Simulation summary

GB diffusion of Te in the Σ5 (310)[001] symmetric tilt GB of fcc Rh by RPBE (remark: the same calculation in r2SCAN missed its lab check) => activation enthalpy of diffusion in the [1-30] direction, including any defect formation enthalpy 1.69 eV